Computed values

Ge2 O8 Ta1 Y1 (#82), neutral germanium monovacancy (VGe) (site 2 of 2), 24 atoms per supercell
functional: vdW-DF-cx
total spin moment per cell: 4 μB
largest on-site spin moment: 0.738 μB